amorphous In-Ga-Zn-O (In:Ga:Zn = 3:2:1), Ga atom (bonded to 4 O; to 5 O without the defect; 2.28 Å from the defect) at an O vacancy (charge +2; the missing O was bonded to 1 In, 1 Ga and 2 Zn; nearest metals Ga at 2.3 Å, Zn at 2.3 Å, Zn at 2.5 Å, In at 2.6 Å and Zn at 3.1 Å) | LAK on r²SCAN geometries (remark: such values missed their lab check; a learned potential made the glass) | ⁷¹Ga quadrupole coupling constant (C_Q): -19.1 MHz
a-InGaZnO4 cooled at a rate of 3 × 10¹² K/s, Ga atom (bonded to 5 O at 1.87 to 2.14 Å), quenched sample no. 6, free of defects | LAK on r²SCAN geometries (remark: such values missed their lab check; a learned potential made the glass) | ⁷¹Ga quadrupole coupling constant (C_Q): -17.4 MHz
amorphous In-Ga-Zn oxide (In:Ga:Zn = 2:1:3), Ga atom (bonded to 4 O at 1.81 to 1.88 Å), defect-free, quenched sample 5 | LAK on r²SCAN geometries (remark: such values missed their lab check; a learned potential made the glass) | ⁷¹Ga quadrupole coupling constant (C_Q): -18.3 MHz
amorphous oxide of Ga and Zn in the atomic ratio 5:1, Ga atom (bonded to 4 O; 3.10 Å from the defect) at an O vacancy holding one H (charge -1; as H on metal; the missing O was bonded to 3 Ga; nearest metals Ga at 1.8 Å, Ga at 1.8 Å, Ga at 1.9 Å, Zn at 3.6 Å and Ga at 3.6 Å) | LAK on r²SCAN geometries (remark: such values missed their lab check; a learned potential made the glass; metals trap two of the electrons) | ⁷¹Ga quadrupole coupling constant (C_Q): -10.4 MHz
amorphous oxide of In and Ga in the atomic ratio 1:2, Ga atom (bonded to 5 O at 1.89 to 1.97 Å), quenched sample no. 3, free of defects | LAK on r²SCAN geometries (remark: such values missed their lab check; a learned potential made the glass) | ⁷¹Ga quadrupole coupling constant (C_Q): -9.8 MHz
amorphous Ga2O3 (a-Ga2O3), Ga atom (bonded to 4 O; 2.94 Å from the defect) at an O vacancy holding two H (charge +2; as one H on metal and a hydroxyl; the missing O was bonded to 3 Ga; nearest metals Ga at 1.8 Å, Ga at 1.9 Å, Ga at 2.3 Å, Ga at 3.0 Å and Ga at 3.7 Å) | LAK on r²SCAN geometries (remark: such values missed their lab check; a learned potential made the glass) | ⁷¹Ga quadrupole coupling constant (C_Q): -12.7 MHz
amorphous In-Ga-Zn-O (In:Ga:Zn = 1:4:1), Ga atom (bonded to 4 O at 1.83 to 1.91 Å) (the 3rd highest in coupling of 3 such), quenched sample no. 8, free of defects | LAK on r²SCAN geometries (remark: such values missed their lab check; a learned potential made the glass) | ⁷¹Ga quadrupole coupling constant (C_Q): -20.0 MHz
amorphous oxide of Ga and Zn in the atomic ratio 1:2, Ga atom (bonded to 4 O; 3.84 Å from the defect) at an O vacancy (charge +2; the missing O was bonded to 1 Ga and 3 Zn; nearest metals Zn at 2.3 Å, Zn at 2.8 Å, Zn at 3.3 Å, Zn at 3.3 Å and Zn at 3.6 Å) | HSE06 on r²SCAN geometries (remark: such values missed their lab check; a learned potential made the glass; includes a lasting rearrangement of the glass) | ⁷¹Ga quadrupole coupling constant (C_Q): 12.9 MHz
amorphous In-Ga-Zn-O (In:Ga:Zn = 1:3:6), Ga atom (with a share of the trapped electrons; neighbours O at 1.89, 1.92 and 1.96 Å; nearest metal Zn at 2.56 Å; 1.62 Å from the defect) at an O vacancy (charge 0; the missing O was bonded to 1 Ga and 2 Zn; nearest metals Zn at 1.3 Å, Ga at 1.6 Å, Ga at 2.8 Å, Zn at 2.9 Å and Zn at 3.4 Å) | r2SCAN meta-GGA (remark: such values missed their lab check; a learned potential made the glass) | ⁷¹Ga quadrupole coupling constant (C_Q): -24.8 MHz | η_Q: 0.28
amorphous In-Ga oxide (In:Ga = 1:5), Ga atom (bonded to 5 O at 1.88 to 2.06 Å), defect-free, quenched sample 5 | r²SCAN with semicore states (remark: such values missed their lab check; a learned potential made the glass) | ⁷¹Ga quadrupole coupling constant (C_Q): 19.7 MHz
amorphous Ga-Zn oxide (Ga:Zn = 2:1), Ga atom (bonded to 4 O; 2.41 Å from the defect) at interstitial H (charge +1; as a hydroxyl; nearest metals Ga at 2.4 Å, Zn at 2.4 Å, Ga at 2.6 Å, Ga at 3.1 Å and Ga at 3.3 Å) | HSE06 on r²SCAN geometries (remark: such values missed their lab check; a learned potential made the glass) | ⁷¹Ga quadrupole coupling constant (C_Q): -23.3 MHz
amorphous oxide of In and Ga in the atomic ratio 3:1, Ga atom (bonded to 4 O; 3.59 Å from the defect) at two interstitial H from a split H2 (charge 0; as one H on metal and a hydroxyl; the metals nearest to either H are In at 1.9 Å, In at 2.4 Å, Ga at 2.4 Å, In at 2.5 Å and In at 2.9 Å) | HSE06 on r²SCAN geometries (remark: such values missed their lab check; a learned potential made the glass; the sign means little, as η is near 1) | ⁷¹Ga quadrupole coupling constant (C_Q): 21.3 MHz
amorphous In-Ga-Zn-O (In:Ga:Zn = 1:2:1), Ga atom (bonded to 4 O; 3.81 Å from the defect) at an O vacancy holding one H (charge -1; as H on metal; the missing O was bonded to 2 In, 1 Ga and 1 Zn; nearest metals Zn at 1.9 Å, In at 2.3 Å, In at 2.3 Å, Ga at 2.5 Å and In at 3.4 Å) | r2SCAN meta-GGA (remark: such values missed their lab check; a learned potential made the glass; it may ionize in a larger cell; metals trap two of the electrons, and in HSE06 such forms are almost never as stable as charge +1) | ⁷¹Ga quadrupole coupling constant (C_Q): 12.7 MHz | η_Q: 0.75
amorphous oxide of Ga and Zn in the atomic ratio 1:1, Ga atom (bonded to 4 O at 1.81 to 1.90 Å), quenched sample no. 7, free of defects | LAK on r²SCAN geometries (remark: such values missed their lab check; a learned potential made the glass) | ⁷¹Ga quadrupole coupling constant (C_Q): 21.9 MHz
amorphous In-Ga-Zn oxide (In:Ga:Zn = 3:1:1), Ga atom (bonded to 4 O; 3.24 Å from the defect) at interstitial H (charge -1; as a hydroxyl; nearest metals Ga at 2.5 Å, In at 2.6 Å, In at 2.7 Å, Zn at 2.8 Å and In at 2.8 Å) | HSE06 on r²SCAN geometries (remark: such values missed their lab check; a learned potential made the glass; it may ionize in a larger cell; metals trap two of the electrons, and in HSE06 such forms are almost never as stable as charge +1) | ⁷¹Ga quadrupole coupling constant (C_Q): -17.8 MHz
amorphous In-Ga oxide (In:Ga = 1:1), Ga atom (bonded to 5 O; to 4 O without the defect; 2.12 Å from the defect) at an O vacancy (charge +2; the missing O was bonded to 1 In and 2 Ga; nearest metals Ga at 1.9 Å, Ga at 2.1 Å, In at 2.4 Å, In at 3.4 Å and In at 3.6 Å) | LAK on r²SCAN geometries (remark: such values missed their lab check; a learned potential made the glass) | ⁷¹Ga quadrupole coupling constant (C_Q): -21.4 MHz
amorphous In-Ga oxide (In:Ga = 2:1), Ga atom (bonded to 4 O at 1.82 to 1.92 Å), defect-free, quenched sample 4 | r²SCAN with semicore states (remark: such values missed their lab check; a learned potential made the glass) | ⁷¹Ga quadrupole coupling constant (C_Q): -19.7 MHz
amorphous In-Ga-Zn-O (In:Ga:Zn = 2:3:1), Ga atom (bonded to 5 O; 2.64 Å from the defect) at an O vacancy holding two H (charge +2; as one H on metal and a hydroxyl; the missing O was bonded to 2 In and 2 Ga; nearest metals Ga at 1.9 Å, Ga at 2.4 Å, In at 2.5 Å, In at 3.0 Å and In at 3.4 Å) | r2SCAN meta-GGA (remark: such values missed their lab check; a learned potential made the glass) | ⁷¹Ga quadrupole coupling constant (C_Q): 17.4 MHz | η_Q: 0.23
amorphous In-Ga-Zn-O (In:Ga:Zn = 4:1:1), Ga atom (bonded to 4 O; 3.84 Å from the defect) at interstitial H (charge -1; as H on metal; nearest metals Zn at 1.8 Å, In at 1.8 Å, Zn at 3.2 Å, Ga at 3.4 Å and Ga at 3.7 Å) | LAK on r²SCAN geometries (remark: such values missed their lab check; a learned potential made the glass; usually not the lowest form at this charge; includes a lasting rearrangement of the glass) | ⁷¹Ga quadrupole coupling constant (C_Q): 15.7 MHz